Simulation summary

Compound & Symmetry & System & Theory & Result \\
\hline
Mn7MoO12 & R3m & - & r²SCAN & E$_{form}$ -1.91 eV atom⁻¹ \\
Ag$_{3}$Pd$_{2}$Ba & P6/mmm, No. 191 & - & r²SCAN & theoretical density 8.87 g cm⁻³; ΔE vs. competing phases -6 meV atom⁻¹; cohesive energy (E$_{coh}$) 3.47 eV atom⁻¹; density of states at the Fermi level 0.28 per eV per atom \\
InTlO$_{2}$ & Ima2, No. 46 & - & r2SCAN+rVV10 & incompressibility 52 GPa \\
PtTe & R-3m, No. 166 & - & GGA-PBE & net magnetization 0.00 μ_B/atom \\
PdSCl & C2/m, No. 12 & - & r2SCAN+rVV10 & theoretical density 4.62 g cm⁻³; cohesive energy (E$_{coh}$) 3.49 eV atom⁻¹ \\
BiYRb$_{2}$S$_{4}$ & P2/m, No. 10 & - & r2SCAN+rVV10 & theoretical density 4.48 g cm⁻³; ΔE vs. competing phases 0 meV atom⁻¹; cohesive energy (E$_{coh}$) 4.17 eV atom⁻¹ \\
CsTl4I5 & R-3m & - & GGA-PBE & theoretical density 5.49 g cm⁻³; ΔE vs. competing phases 7 meV atom⁻¹; cohesive energy (E$_{coh}$) 2.38 eV atom⁻¹ \\
TcRb$_{2}$Br$_{6}$ & Fm-3m, No. 225 & - & r2SCAN+rVV10 & theoretical density 4.41 g cm⁻³; ΔE vs. competing phases -117 meV atom⁻¹; cohesive energy (E$_{coh}$) 3.22 eV atom⁻¹ \\
Cu$_{2}$B$_{6}$S$_{3}$ & F4$_{1}$32, No. 210 & spin polarisation off & r2SCANh & E$_{form}$ -0.21 eV atom⁻¹ \\
CaSc2SnO6 & P-1 & - & GGA-PBE & average volume per atom 13.2 Å³/atom \\
BeRbSb & C2/m, No. 12 & - & HSE & calculated smallest valence-to-conduction band separation at the same k-point 1.47 eV \\
Be$_{3}$CuTi$_{2}$ & R-3m, No. 166 & - & r²SCAN & theoretical density 4.44 g cm⁻³; ΔE vs. competing phases -2 meV atom⁻¹; cohesive energy (E$_{coh}$) 4.34 eV atom⁻¹; density of states at the Fermi level 0.39 per eV per atom \\